Simulation summary

At the r2SCAN level, LuCuO₂ (R3̄m) (+2% biaxial strain in the (10-10) plane) shows a calculated band gap of 2.50 eV.
According to PET-OMat-S (machine-learned potential), wurtzite-stannite Ag₂ZnSiS₄ (+1% biaxial strain in the (001) plane) has a volume per atom of 21.6 Å3/atom.
According to SOGGA, Ba₃Se₂Te (P3̄m1) has a volume per atom of 36.8 Å3/atom.
According to r2SCAN, ZrAlB₄ (Pmmm) (1 + 1 superlattice) has a formation energy per atom of -0.47 eV/atom.
According to r²SCAN+D4, Ca2CdSbBi (Cmc21) has a volume per atom of 30.1 Å3/atom.
At the HSE06 level, LaFeF₆ (Fm3̄m) (+0.8% biaxial strain in the (110) plane) shows a volume per atom of 19.6 Å3/atom.
According to r2SCAN, Mg₃HgS₄ (P4̄3m) (-0.75% uniaxial strain along [001]) has a strain energy Es of 0.129 meV/atom and a uniaxial stress (+ tensile, − compressive) of -0.223 GPa.
According to TASK, GaBiIn₂S₆ (Cm) (remark: doubtful) has a conduction-band effective mass of 0.68 m0.
According to PET-OMat-S (machine-learned potential), MgHf₂Pd₃ (P4/mmm) has a formation energy per atom of -0.68 eV/atom.
At the PBEsol level, Hf₂PdCu₃ (P4mm) shows a lowest optical phonon frequency at Γ (imaginary shown as negative) of 77.50 cm⁻¹, an e-ph resistivity at 300 K (I ∥ ab) of 23.79 micro-ohm cm, a phonon-limited electrical resistivity ρc at 300 K of 75.80 micro-ohm cm, an electron-phonon interaction constant lambda of 0.305 and an electron MFP at 300 K of 8.277 nm.
According to TM, NaAlZrO₄ (I4̄) has a volume per atom of 16.1 Å3/atom.
According to PBEsol, RhNiCuGa (F-43m) has a lowest optical phonon frequency at Γ (imaginary shown as negative) of 184.6 cm⁻¹.
At the LDA level, Mo₃WO₁₂ (P1) shows a volume per atom of 12.1 Å3/atom.
At the r2SCAN level, Rb₃Tl₂InO₆ (C2/m) (remark: doubtful) shows a reciprocal of the direction-averaged inverse hole effective mass of 1.663 m0.
According to LDA, Zn₂Cd₃SeS₄ (Cm) has a calculated band gap of 1.11 eV.
At the WC level, tetragonal zircon BiVO₄ (+1.6% biaxial strain in the (001) plane, other dimensions held) shows a calculated band gap of 2.67 eV.